formula  system  functional  remark  result
interstitial H in an amorphous SiO2 stack with Ru(0001) electrodes on both sides and 1.1 extra O per nm²  1.1 Å from the outermost electrode layer at interface 1, areal density 10.5×10¹³ cm⁻²  r2SCAN  one site in one model  number of Bader electrons that the electrode gains from the defect -0.28; Bader charge of the H atom -0.29 e; length of the H atom's shortest bond, to Ru 1.86 Å
N on O's site in a stack of amorphous HfO2 and amorphous SiO2 between TiN(001) electrodes with 1.7 more O per nm²  10.5 Å from the electrode's outer plane at interface 1 (with the amorphous HfO2) and 1.7 Å from the boundary between the oxides, in the amorphous HfO2, at a site bonded to 3 Hf, 8.6×10¹³ per cm²  LAK  one site in one model  number of Bader electrons that the electrode gains from the defect -0.52; Bader charge of the N atom -1.78 e
interstitial O in a stack of amorphous HfO2 sandwiched between Ti3AlC(001) electrodes  1.8 Å from the outermost electrode layer at interface 2, areal density 7.2×10¹³ cm⁻²  r2SCAN  one site in one model  number of Bader electrons that the electrode gains from the defect -0.91; length of the O atom's shortest bond, to Al 1.82 Å; Bader charge of the O atom -1.53 e
F interstitial in a stack of monoclinic HfO2(010) between two Pt(111) electrodes  1.9 Å from the outermost electrode layer at interface 1, areal density 9.4×10¹³ cm⁻²  PBEsol  one site in one model  number of Bader electrons that the electrode gains from the defect -0.53; Bader charge of the F atom -0.74 e
substitutional La on the Hf site in the TiN(111)/orthorhombic Hf0.5Zr0.5O2/TiN(111) stack with 5.6 extra O atoms per nm²  host: orthorhombic Hf0.5Zr0.5O2, site coordination: 7 O, separation from the outer electrode plane at interface 1: 7.7 Å, density: 6.3×10¹³ cm⁻²  LAK  one site in one model  number of Bader electrons that the electrode gains from the defect -0.80; Bader charge of the La atom 2.11 e
O vacancy in a stack of monoclinic HfO2(001) sandwiched between TiN(111) electrodes  2.1 angstrom from the electrode's outer atomic plane at interface no. 1, bonding partners 2 Hf and 1 Ti, 6.3×10¹³ per square centimetre  PBEsol  one site in one model  number of Bader electrons that the electrode gains from the defect 0.05
Hf-site Al in an o-phase Hf0.5Zr0.5O2 capacitor with W(001) top and bottom electrodes  host: orthorhombic Hf0.5Zr0.5O2, site coordination: 6 O, separation from the outer electrode plane at interface 1: 3.1 Å, density: 7.5×10¹³ cm⁻²  LAK  one site in one model  number of Bader electrons that the electrode gains from the defect -0.41; Bader charge of the Al atom 2.58 e
V_O in a TiN(001)/a-ZrO2/TiN(001) stack  interface #2, 9.4 Å from the electrode's outermost atomic layer, in amorphous ZrO2, CN = 4 (Zr), 8.6×10¹³/cm²  LAK  one site in one model  number of Bader electrons that the electrode gains from the defect 0.24
oxygen vacancy in an O-rich W(110)/a-HfO2/W(110) stack (6.2 additional O per nm²)  interface #1, 4.0 Å from the electrode's outermost atomic layer, in amorphous HfO2, CN = 4 (Hf), 8.8×10¹³/cm²  r2SCAN  one site in one model; only metastable here  number of Bader electrons that the electrode gains from the defect 0.88; shortest distance across the vacancy, Hf-Hf 3.49 Å
H interstitial in a stack of monoclinic HfO2(010) between two Mo(110) electrodes  1.2 Å from the outermost electrode layer at interface 1, areal density 9.4×10¹³ cm⁻²  HSE06  one site in one model  number of Bader electrons that the electrode gains from the defect -0.39; Bader charge of the H atom -0.54 e
V_O in a TiN(001)/a-Ta2O5/TiN(001) stack  interface #1, 9.0 Å from the electrode's outermost atomic layer, in amorphous Ta2O5, CN = 3 (Ta), 8.6×10¹³/cm²  r2SCAN  one site in one model; only metastable here  number of Bader electrons that the electrode gains from the defect -0.04; shortest distance across the vacancy, Ta-Ta 3.53 Å
single missing O atom in a stack of amorphous SiO2 between two TaN(001) electrodes with 4.0 further O atoms per nm²  interface #2, 8.0 Å from the electrode's outermost atomic layer, in amorphous SiO2, CN = 2 (Si), 8.0×10¹³/cm²  LAK  one site in one model; unstable Bader basins  number of Bader electrons that the electrode gains from the defect 0.02